Computed values

formula  symmetry  system  method  remark  result
perovskite (BaTiO3)_8 containing 1 substitutional Zr at Ti positions  -  stress-free, space group R3m, pseudocubic axes a ≤ b ≤ c, single domain at 0 K and fixed strain  r2SCAN+rVV10 with PBEsol's Born charges and ε∞  this method missed its lab check; the cell is polar, so this may be a frozen ferroelectric's response  dielectric constant along c between fields of ±1 MV/cm 41.8; induced polarization at 1 MV/cm in the stiffer direction along the c axis 3.27 μC/cm2; charged energy density at 1 MV/cm along c, in the less polarisable sense 1.60 J/cm³; field-induced polarization at 1 MV/cm along c (softer field polarity) 3.97 μC/cm2; volumetric energy density stored on charging to 1 MV/cm along c with the softer bias polarity 2.07 J/cm³
Co_2 cluster on α-cristobalite SiO2(101) with 4.9 Si-CH3 groups per nm²  -  lowest form found, unreacted with the surface  DFT (PBEsol)  the same calculation in r2SCAN+rVV10 missed its lab check; rests on an intact structure that is metastable against reacting with the surface; a cluster changed between flat and heaped in this method  energy gain per atom on clustering of isolated adatoms (positive if clustering is favourable) 1.52 eV; energy cost of splitting off one atom as an isolated adatom 3.05 eV; per-atom energy with the bulk metal as zero 3.84 eV; energy released per atom on forming the adsorbed cluster from free gas-phase atoms (positive if exothermic) 1.98 eV
(0001) surface of β-Si3N4 covered by 6.0 NH2 and 6.0 NH per nm²  -  reaction N-H* + SiCl4 → N-SiCl3* + HCl (first ligand exchange), 1.50 nm² cell  r2SCAN+rVV10  this method missed its lab check on barriers; a lower path may exist  E_a (relative to the adsorbed state) 0.19 eV; relative energy of the transition state (zero = separated reactants) -0.24 eV; reverse barrier from an intermediate 0.10 eV; energetic span of the reaction path, desorption included (largest rise from any state to a later one) 0.19 eV
anatase TiO2 supercell of 8 formula units with 1 Ca and 2 Ta substituting for Ti  -  lowest arrangement found, stress-free, space group P1, the ideal anatase cell's axes a ≤ b, single domain at 0 K and fixed strain  DFT (LDA)  the same calculation in r2SCAN+rVV10 missed its lab check; the cell is polar, so this may be a frozen ferroelectric's response  average static dielectric constant 44.0; static dielectric constant ε_0 in the a direction 39.2; static permittivity in the b direction 71.6; ε_c(0) 21.1
antiparallel HfS2 homobilayer with the stacking sequence AbC AcB  -  at -4% biaxial strain, sites lettered from the bottom, anions in capitals  HSE06 on r2SCAN+rVV10 geometries  not checked against measurements  calculated energy band gap 1.41 eV
unsupported (100) nanosheet comprising 8 cationic layers of t-ZrO2 (P42/nmc)  -  indexed on a 3.6 × 3.6 × 5.2 Å cell, with 3 HF taken up on each face per 37 Å² cell  r2SCAN on r2SCAN+rVV10 geometries  not checked against measurements  total energy of the corresponding bulk phase relative to the bulk m-phase (P21/c) 79.8 meV per cation
Al3Sc  Pm-3m  Cr dissolved, rich limits set by the pure elements or spontaneous vacancies, ignoring other compounds  RPBE on r2SCAN geometries  the same calculation in r2SCAN missed its lab check  equilibrium E_a for Al-vacancy-assisted diffusion from the ground-state site, Al-rich 3.17 eV; Q (V_Al mechanism, equilibrium, Sc-rich, from the most stable site) 1.95 eV
reaction RuCp2* → Ru(cyclo[CCHCHCHCH])(Cp)* + H* on Ru(0001) precovered with 1.9 (Cp) per nm²  -  1.59 nm² cell  r2SCAN+rVV10//rev-vdW-DF2  the same calculation in rev-vdW-DF2 missed its lab check on clean surfaces' barriers; it binds differently on the clean surface; the top lies below the separated reactants or products  change in apparent activation energy relative to the clean surface, both measured from the gas phase 0.37 eV
Be-doped monoclinic HfO2 (P21/c) with Be on 3.12% of cation sites and charge-compensating vacancies on 1.56% of O sites  -  clamped to the polar phase's (001) plane at -2% biaxial strain, in its own lowest orientation, one quasi-random Hf31BeO63 cell  r2SCAN+rVV10  not checked against measurements  shortest edge length of the pseudo-cubic unit cell 4.932 Å; median of the three pseudocubic lattice parameters 5.127 Å; long-axis lattice parameter of the pseudocubic cell 5.323 Å
gaseous BMe2(OtBu)  -  name: (tert-butoxy)dimethylborane  ωB97M-V//ωB97X-D3(BJ)  -  C 2p character of the orbital vacated on vertical ionization 46 %; O 2p character of the orbital vacated on vertical ionization 34 %; H 1s character of the orbital vacated on vertical ionization 6 %; B 2p character of the orbital vacated on vertical ionization 6 %; hole-orbital RMS radius (vertical ionisation) 1.9 Å
wurtzite GaN  P63mc  Mn_{Ga}, charge 0, spin 2, about C3v symmetry, nucleus: N with 4 Ga at 1.94 to 1.95 Å, 4.92 Å from the atom with the most spin, mean of 6 alike  PBEsol on HSE06 geometries  -  ¹⁴N Fermi contact hyperfine constant 0.89 MHz; dipolar hyperfine coupling T of ¹⁴N (A∥ = A_iso + 2T) 0.14 MHz; ¹⁴N nuclear quadrupole coupling constant -0.12 MHz; spin density integrated over the atom's Voronoi cell 0.009 electrons
gaseous SnHI3  -  name: hydridotriiodotin  binary-encounter-Bethe (BEB) theory on Hartree-Fock orbitals with an ωB97M-V threshold  not checked against measurements  total cross section for ionization by electron impact at 10 eV 0.0774 Å²; total cross section for ionization by electron impact at 12 eV 1.75 Å²; total cross section for ionization by electron impact at 15 eV 5.59 Å²; total cross section for ionization by electron impact at 20 eV 10.7 Å²; total cross section for ionization by electron impact at 30 eV 16.3 Å²; total cross section for ionization by electron impact at 50 eV 19.2 Å²
TiN(100) (clean surface)  -  reaction MoO2Cl2 → MoO2Cl2* (between the inhibitors) at a full inhibitor layer of acetylacetone (enol) (bound by Hacac → C5H7O2* + ½ H2; 3.4 per nm²), less one molecule per cell,, 1.78 nm² cell  optB88-vdW//r2SCAN+rVV10  not checked against measurements; the adsorbed precursor is ionized, so this holds only at about one per cell; the top may be a constrained point on the way into the layer  activation energy E_a referenced to the adsorbed state 0.16 eV
bare Mo(110)  -  MoO2Cl2 adsorbed on a full inhibitor layer of hexamethyldisilazane (bound by SiMe3(NHSiMe3) → SiC3H10N* + SiC3H9*; 1.3 per nm²), 1.54 nm² cell  rev-vdW-DF2//r2SCAN+rVV10  not checked against measurements; the adsorbed precursor is ionized, so this holds only at about one per cell  molecular ΔE_ads (negative for binding) -0.52 eV
Si0.5Ge0.5(100)-(2×1), with one H on each dimer atom, then modified (H replaced by F: 6.5 per nm²)  -  recoil ejection of SiF3 from the surface, kick along the outward normal to the group SiF3 as a whole, which has 1 Si-Ge bond to the surface and whose Si lies 0.98 Å below the highest atom, 1.22 nm² cell at 0 K, one trajectory after a recoil of 3.594 eV  r2SCAN molecular dynamics  -  PE gain (t = 20.82 fs) 0.72 eV; PE gain (t = 40.43 fs) 1.52 eV; PE gain (t = 69.85 fs) 2.30 eV; PE gain (t = 112.35 fs) 2.94 eV; PE gain (t = 184.27 fs) 3.20 eV
regular Si-Ge bond near the interface of SiO2 on Ge(001)  -  0.2 Å into the amorphous SiO2 from interface 2, total charge 0, reaction: Si-Ge + H2 → Si-H + H-Ge  r2SCAN + transition-state theory with a kT/h prefactor  one path at one site in one model; the reactants have a lower arrangement; not checked against measurements  base-10 logarithm of the zero-point-corrected forward rate in s⁻¹ at 125 °C -13.2; base-10 logarithm of the zero-point-corrected forward rate in s⁻¹ at 400 °C -2.3
Br in place of one Nb atom 4.6 Å below the Nb(110) surface  -  -  r2SCAN+rVV10 on rescaled rev-vdW-DF2 geometries  the same calculation in rev-vdW-DF2 missed its lab check on pure metals  formation energy of substitutional Br on the Nb site relative to HBr(g) − 1/2 H2(g) and Nb(s) 1.57 eV
antipolar o-HfO2 (001) film (Pbca, freestanding, 6 cation layers thick)  -  indexed on a 10.0 × 5.2 × 5.0 Å cell, at +1.5% biaxial strain, bare  r2SCAN+rVV10  not checked against measurements  ⟨M–O⟩ bond length of 2-coordinated surface O atoms 1.99 Å; average Bader charge of 2-fold coordinated surface O -1.26 e; ⟨M–O⟩ bond length of 3-coordinated surface O atoms 2.12 Å; average Bader charge of 3-fold coordinated surface O -1.32 e; ⟨M–O⟩ bond length of 4-coordinated surface O atoms 2.25 Å; average Bader charge of 4-fold coordinated surface O -1.36 e
[Ta(O2)3(H2O)2]⁻ in aqueous solution  -  distorted dodecahedral, singlet, ligand bound by 6 O; ligand, in any protonation state: peroxide  B3LYP-D4/C-PCM with no outer waters  -  O-H bond distance (most positive H) 0.972 Å; ZPVE 172.7 kJ mol⁻¹; CN_Ta 8
an O vacancy holding one H in amorphous In-Ga-Zn oxide (In:Ga:Zn = 5:1:6)  -  mean over 3 sites with 1 In + 1 Ga + 1 Zn around the site  hybrid DFT (HSE06)  a learned potential made the glass; not checked against measurements; in r2SCAN it would probably ionise first at some sites  easiest single-hop barrier for conversion of metal-bound hydrogen to hydroxyl, charge state +1 1.06 eV; lowest E_m for one H jump from metal to metal, charge +1 1.28 eV
aqueous conversion of [Cu(C3H10N2)(H2O)3]²⁺ (square pyramidal, doublet, ligand bound by 2 amine N) to [Cu(C3H10N2)(H2O)2]²⁺ (square planar, doublet, ligand bound by 2 amine N)  -  balanced by liquid water; ligand, in any protonation state: 1,3-diaminopropane  ωB97M-V/SMD//B3LYP-D4 with no outer waters  not checked against measurements; a structure keeps a stray imaginary mode  ΔG° at 25 °C 12.3 kJ mol⁻¹
the aqueous cleavage of the Si-H bond of SiH(SiH3)2-H (a cluster model of silicon) by water  -  3 further explicit waters, in pure water, associative path  ωB97M-V/SMD//B3LYP-D4  this method missed its lab check; in ωB97M-V/SMD it lies below a neighboring minimum, so is no barrier from that side  ΔG(separated reactants → TS1) for Si-O formation with 2 H transfers at 25 °C 123.1 kJ mol⁻¹
oxygen atom at a regular site near the amorphous Al2O3/amorphous InGa3Zn2O8 interface  -  1.6 Å into the amorphous InGa3Zn2O8 from interface 2, total charge +1, reaction: O-H → H on another O, sought towards the channel's middle  HISS + transition-state theory with a kT/h prefactor  one path at one site in one model; not checked against measurements  base-10 logarithm of the zero-point-corrected forward rate in s⁻¹ at 125 °C 6.1; base-10 logarithm of the zero-point-corrected forward rate in s⁻¹ at 400 °C 9.1
NiAl (CsCl prototype) with Ni replaced by Al at the Σ5 [001](210) STGB  -  2.73 solute atoms per nm²  DFT (r2SCAN)  -  smallest distance between an aluminum atom and any nickel atom 2.39 Å; minimum Al-Al distance 2.59 Å; extra boundary-normal displacement of the grains compared with the clean boundary (positive = expansion) 0.14 Å
interstitial H in amorphous In-Ga-Zn oxide (In:Ga:Zn = 3:1:1)  -  168-atom sample no. 7, Fermi level at the conduction band minimum, against ½H2  hybrid DFT (HSE06)  a learned potential made the glass; the activation energy is too high, to judge by measurements  sum of the lowest formation energy and the long-range migration barrier, charge +1 -0.20 eV
isolated neutral P–As atom pair  -  lowest electronic state found, classical scattering by the repulsive part of the potential, by centre-of-mass energy  scalar-relativistic PBE0  not checked against measurements  cross section for momentum transfer at an energy of 100 eV 3.42 Å²; cross section for momentum transfer at an energy of 300 eV 1.97 Å²; cross section for momentum transfer at an energy of 1000 eV 1.00 Å²; cross section for momentum transfer at an energy of 3000 eV 0.467 Å²
TiF3* → TiF2* + F* on C49 TiSi2(021) (Si-terminated, a < c < b setting)  -  -  rev-vdW-DF2  the surface itself rearranges  d(Ti–F) at the transition state for the bond being cleaved 3.04 Å; magnitude of the TS imaginary frequency with the slab atoms held fixed 71 1/cm; net charge on the adsorbate at the saddle point (Bader partitioning) -0.61 e; zero-point energy correction to the forward activation energy -0.02 eV
loss of one Cl atom from adsorbed SiCl3CH3 to the Ir(111) surface, leaving SiCl2CH3* and Cl*  -  -  RPBE//rev-vdW-DF2  the reactant is unbound in this method, so this means little  forward barrier E_a,fwd, referenced to the adsorbed reactant 0.84 eV
uncovered (111) face of CoSi2 with a terminal silicon–cobalt–silicon trilayer  -  Cl atom (bonded to Si of the surface) of reacted ClF3 (split into Cl (on Si) and 3 × F (on Si)), coverage 0.91 per nm²  PBEsol ΔSCF on r2SCAN+rVV10 geometries  not checked against measurements; other products may be lower  Cl 2p3/2 chemical shift from chlorine bonded to 3 F in the free ClF3 molecule, vacuum-referenced by adding the adsorbate-free surface's work function -8.72 eV
MoO(OH) on Si-terminated tetragonal MoSi2(112)  -  -  r2SCAN+rVV10//rev-vdW-DF2  the same calculation in rev-vdW-DF2 missed its lab check; some starts fell apart, so it may be short-lived  formation energy relative to Mo(s), H2O(g) and H2(g) -1.88 eV
fluorinated In2O3(111) surface of the bixbyite phase at a F coverage of 3.4 nm⁻²  -  reaction In* + 3 F* + 2 Ga(NMe2)3(g) → In vacancy + InF(NMe2)2(g) + 2 GaF(NMe2)2(g) at a top In atom (originally bonded to 3 O and 3 F), 1.78 nm² cell  r2SCAN+rVV10  this method missed its lab check on which materials etch  overall reaction energy per removed atom 6.14 eV
HF-treated ZnO(10-10) (wurtzite, bare before treatment, 4.5 molecules adsorbed per nm²)  -  reaction HF(g) → HF(surface, split or whole), 1.34 nm² cell  r2SCAN+rVV10  not checked against measurements; a rebuilt layer, which a real surface needn't reach  mean reaction energy between zero coverage and this coverage -1.67 eV; mean reaction energy between 3.0 nm⁻² and this coverage -1.55 eV